[r2SCAN+rVV10] V2TeSe3 [No. 6]: C44 = 16.3 GPa, C55 = 12.2 GPa, C66 = 47.9 GPa, C15 = 4.0 GPa, C25 = -5.6 GPa, C35 = -1.2 GPa
[r²SCAN] NbTaO2N2 [No. 12]: C44 = 53.3 GPa, C55 = 52.0 GPa, C66 = 60.5 GPa, C15 = -2.3 GPa, C25 = -6.7 GPa, C35 = -16.1 GPa
[r²SCAN] LiMoO6P [No. 14]: C46 = -1.4 GPa
[r2SCAN+rVV10] ZnAg2GeTe4 [No. 82]: C16 = -0.3 GPa
[r²SCAN] LaIr2Si2 [P4/nmm]: C11 = 258 GPa, C12 = 148 GPa, C13 = 127 GPa, C33 = 266 GPa, C44 = 84.0 GPa, C66 = 60.4 GPa
[r²SCAN] Cu3RhSc4 [No. 47]: C44 = 32.5 GPa, C55 = 50.8 GPa, C66 = 51.1 GPa
[r²SCAN] Rh6V5Ge [No. 71]: C11 = 304 GPa, C12 = 173 GPa, C13 = 171 GPa, C22 = 370 GPa, C23 = 176 GPa, C33 = 328 GPa
[r²SCAN] Rh2Ti2La [No. 139]: C11 = 166 GPa, C12 = 108 GPa, C13 = 94.2 GPa, C33 = 137 GPa, C44 = 21.8 GPa, C66 = 33.4 GPa
[r2SCAN+rVV10] C5H13N3O5 [No. 4]: C44 = 9.4 GPa, C55 = 9.6 GPa, C66 = 9.2 GPa, C15 = -1.1 GPa, C25 = -1.1 GPa, C35 = -5.4 GPa
[r2SCAN+rVV10] C28H24CoN18 [P-1]: C11 = 17.7 GPa, C12 = 16.4 GPa, C13 = 11.2 GPa, C22 = 38.9 GPa, C23 = 14.1 GPa, C33 = 30.1 GPa
[r2SCAN+U] Ca(VO)2(PO4)2·4H2O [No. 1]: C24 = -0.8 GPa, C25 = -2.3 GPa, C26 = -0.5 GPa, C34 = 2.7 GPa, C35 = 3.2 GPa, C36 = 1.2 GPa
[r²SCAN] Mo3V2Nb4 [No. 164]: C11 = 269 GPa, C12 = 147 GPa, C13 = 154 GPa, C33 = 250 GPa, C44 = 81.0 GPa, C14 = 26.9 GPa